Calculated properties

Q: What does r2SCAN molecular dynamics give for one impact of a neutral 50 eV Ar atom on Si(100)-(2×1) with F-saturated dimers (1 F on each dimer Si) (incident along the normal, on a line that passes 1.28 Å from F 1.5 Å above the top and 1.26 Å from Si at the top, slab at 0 K, depths below the host's highest atom, negative above it) (remark: one trajectory, not a mean)?
A: The distance between the projectile and the closest atom at time 330 fs is 3.57 Å.